MgPd4In3 (I4/mmm), neutral Pd-on-In antisite (8-fold site), vs. pure elements, 32 atoms/cell
functional: r2SCAN+D3(BJ)-ATM
formation energy E_f: 0.84 eV